Calculated properties

CsK$_2$Bi (space group #225) by r2SCAN+rVV10 -> E$_f$ -0.55 eV per atom
TiMnFe4Si2 (space group P4/mmm) by PBE -> largest atomic magnetic moment 2.44 Bohr magnetons, magnetic polarization J 0.39 T, modulus of the electron spin polarization P(E$_F$) 100 %, lowest energy among non-FM spin configurations, referenced to FM 31 meV per magnetic atom